Simulation summary

crystal, symmetry, system, functional, remark, result
CH2CHI_ads on rhodium (111), -, -, RPBE//rev-vdW-DF2, "the same calculation in rev-vdW-DF2 missed its lab check on binding energies; some starts fell apart, so it may be short-lived", harmonic free energy of adsorption at 10 Pa and 200 °C 0.51 eV; harmonic free energy of adsorption at 10 Pa and 300 °C 0.77 eV; harmonic free energy of adsorption at 10 Pa and 400 °C 1.04 eV
gas-phase ion-pair production with cation rearrangement (e⁻ + CF3CHF → CF3CH⁺ + F⁻ + e⁻), -, "parent molecule: 1,2,2,2-tetrafluoroethyl radical", PBE0-D3(BJ)//ωB97X-D3(BJ), not checked against measurements, 0 K thermochemical limit for the reaction 9.48 eV
wurtzite-type Al0.67Sc0.33N(0001) capacitor with Hf-terminated HfN(111) electrodes at zero bias, -, "8-cation-layer film, minority cations ordered in zigzag chains, NaCl-type HfN electrodes strained to the film's lattice, monodomain, sharp interfaces", PBEsol on r²SCAN+rVV10 geometries, "the same calculation in r2SCAN+rVV10 missed its lab check; a band edge is near the Fermi level in r2SCAN+rVV10, so carriers may spill into the film; includes any change in the interface's bonding", electron barrier change ΔΦn upon polarization switching (away from the electrode minus toward it) 0.40 eV
a-InGaZnO4 functionalized with OH at 6.9 groups/nm², -, "surface O atom (bonded to 2 H and 2 Zn; donating an H bond to F, donating an H bond to O; 0.1 Å below the adsorbate-free surface's top heavy atom) beside intact adsorbed WF6, areal coverage of 0.86 per square nanometer", r²SCAN ΔSCF on r²SCAN+rVV10 geometries, "its lab check passed, but had no case like this; one small patch, and a learned potential made the glass; the surface is metastable, as it has a lower form; a bond of the surface opens", "oxygen 1s ionisation energy referred to the adsorbate-free surface's vacuum level after calibration against a single measured line 538.55 eV; O 1s CLS relative to the substrate component 4.00 eV; O 1s CLS in the initial-state approximation, relative to the substrate peak 2.27 eV; O 1s XPS shift due to final-state effects, measured from the substrate's own peak 1.73 eV"
anatase TiO2 with 1 Be_Ti + 1 Be_i per 16 f.u., -, "lowest-energy configuration found, relaxed to zero stress, space group P1, parent anatase axes with a ≤ b, single domain at 0 K and constant strain", LDA, "the same calculation in r2SCAN+rVV10 missed its lab check; the cell is polar, so this may be a frozen ferroelectric's response", "ΔD/(ε0 ΔE) along b between E = ±1 MV/cm 48.2; ΔPb at 1 MV/cm (stiffer polarity) 4.15 μC cm⁻²; energy storage density at 1 MV/cm along b, in the stiffer direction 2.06 J/cm³; induced polarization ΔP at E = 1 MV/cm in the more polarizable sense of b 4.20 μC cm⁻²; ESD at 1 MV/cm along b (softer bias polarity) 2.09 J/cm³"
InP, F-43m, "slip by 1/2[1-10] on (111), shuffle set, p = 2×10²⁰ cm⁻³", HSE06 on r²SCAN geometries, not checked against measurements, "γ_usf, relaxed parallel as well as perpendicular to the slip plane 953 mJ/m²"
c-[C(CHC)CHCHCHCH]* → CHCHCHCHCCHC* on Ni(111), -, -, RPBE//rev-vdW-DF2, not checked against measurements, ΔE of reaction with adsorbates at infinite separation 0.71 eV
Si, -, "Ru interstitial defect (Ru_i), charge 0, spin 1, about Td symmetry, nucleus: Ru with 10 Si at 2.43 to 2.74 Å, part of the defect and with the most spin", HSE06, "transition-metal guests' couplings missed their lab check; the orbital term is left out, and may be large", ¹⁰¹Ru isotropic hyperfine constant 53.7 MHz; axial HFC constant b for Ru-101 (A_parallel = a + 2b) 0.00 MHz